DFT results

- gas-phase oxidative addition MoHCp(CO)2 + CH3CH2I → MoH(C2H5)CpI(CO)2: ωB97X-D3(BJ) Hirshfeld charge on the Mo in the product 0.38 e
- vapor-phase oxidative addition (OA) step Mo(CH₂CHCHCH₂)₂ + Si₂H₆ → Mo(CH₂CHCHCH₂)₂(SiH₃)₂: ωB97X-D3(BJ) (remark: a species has a lower, rearranged form; the bond is only partly broken in the product) Hirshfeld charge on the Mo in the product 0.34 e